formula  space group  system  method  remark  result
In<sub>3</sub>AlF<sub>6</sub>  Fmmm  free carriers (electrons)  HSE06 + spin-orbit coupling  -  highest power factor over relaxation time (300 K) 21 ×10¹⁰ W/(m K² s); highest power factor over relaxation time (600 K) 48 ×10¹⁰ W/(m K² s); highest power factor over relaxation time (900 K) 74 ×10¹⁰ W/(m K² s)
TlSe-type InGaTe<sub>2</sub>  -  free carriers (electrons)  HSE06 + spin-orbit coupling  -  highest power factor over relaxation time (with a coefficient of at least 100 microvolt per K, 300 K) 4.5 ×10¹⁰ W/(m K² s); highest power factor over relaxation time (with a coefficient of at least 100 microvolt per K, 600 K) 25 ×10¹⁰ W/(m K² s)
Zn<sub>2</sub>SnGeAs<sub>4</sub>  I-4  valence-band holes  HSE06 + spin-orbit coupling  -  highest power factor over relaxation time (with a coefficient of at least 100 microvolt per K, 300 K) 5.8 ×10¹⁰ W/(m K² s); highest power factor over relaxation time (with a coefficient of at least 100 microvolt per K, 600 K) 26 ×10¹⁰ W/(m K² s)
SrNb2O6  P21/c  holes  r²SCAN + spin-orbit coupling  The holes are so heavy that they may hop rather than move in bands, which the calculation assumes  highest power factor over relaxation time (300 K) 12 ×10¹⁰ W/(m K² s); highest power factor over relaxation time (600 K) 14 ×10¹⁰ W/(m K² s); highest power factor over relaxation time (900 K) 14 ×10¹⁰ W/(m K² s)
K<sub>4</sub>UO<sub>5</sub>  P-1  free carriers (electrons)  HSE06 + spin-orbit coupling  The electrons are so heavy that they may hop rather than move in bands, which the calculation assumes  highest power factor over relaxation time (300 K) 0.27 ×10¹⁰ W/(m K² s); highest power factor over relaxation time (600 K) 0.16 ×10¹⁰ W/(m K² s); highest power factor over relaxation time (900 K) 0.12 ×10¹⁰ W/(m K² s)
SrGaAsO  P63mc  holes  r²SCAN + spin-orbit coupling  -  highest power factor over relaxation time (300 K) 6.8 ×10¹⁰ W/(m K² s); highest power factor over relaxation time (600 K) 23 ×10¹⁰ W/(m K² s); highest power factor over relaxation time (900 K) 41 ×10¹⁰ W/(m K² s)
Na<sub>2</sub>P<sub>2</sub>S<sub>6</sub>  P2<sub>1</sub>/m  valence-band holes  HSE06 + spin-orbit coupling  -  highest power factor over relaxation time (300 K) 13 ×10¹⁰ W/(m K² s); highest power factor over relaxation time (600 K) 18 ×10¹⁰ W/(m K² s); highest power factor over relaxation time (900 K) 20 ×10¹⁰ W/(m K² s)
Cu<sub>2</sub>GaBS<sub>4</sub>  I-4  free carriers (electrons)  r²SCAN + spin-orbit coupling  -  highest power factor over relaxation time (with a coefficient of at least 100 microvolt per K, 300 K) 12 ×10¹⁰ W/(m K² s)